{"formula": "B2 La3 N3", "sg": "P2/m", "xc": "HSE06", "mean atomic volume [A^3/atom]": 15.5}